First-principles data

HSE predicts that the Sc–Ti complex (Sc<sub>Hf</sub>–Ti<sub>Hf</sub>) in monoclinic HfO<sub>2</sub> (remark: the host may rearrange around Sc_Hf(+1)) has a pair binding energy ((Sc<sub>Hf</sub>–Ti<sub>Hf</sub>)[2+] formed from Sc<sub>Hf</sub>[1+] + Ti<sub>Hf</sub>[1+], positive = bound) of 0.03 eV.